MgGa6SiO12 [R-3, No. 148], wavelength: 193, thickness: 1200, diameter: 40, bias: 3, gap: HSE06, bands: semilocal; a photodiode's simulation (drift-diffusion, with HSE06's gap and AMSET on r2SCAN's bands); quantum efficiency at a wavelength of 193 nm: 100 %; photodiode saturation current density: 3221.1 A/cm²